First-principles data

- 71.7SnO2–8.7In2O3–13SiO2–6.5ZnO glass (mol%): r²SCAN (remark: a learned potential made the glass) static k value 14.194